Within r2SCAN on r2SCAN+rVV10 geometries, a surface Rh atom (bonded to 9 Rh, and to 2 Si of the adsorbate; 0.2 Å above the adsorbate-free surface's top heavy atom) beside reacted Si2H6 (split into H2Si2 (on Rh) and 4 × H (on Rh)) on bare Rh(111) (coverage 1.01 per nm²) (remark: other products may be lower) is found to have a net Bader charge of the rhodium atom in the ground state of -0.61 e and an atoms-in-molecules (AIM) charge on Rh with the core vacancy present and its charge counted of -0.58 e.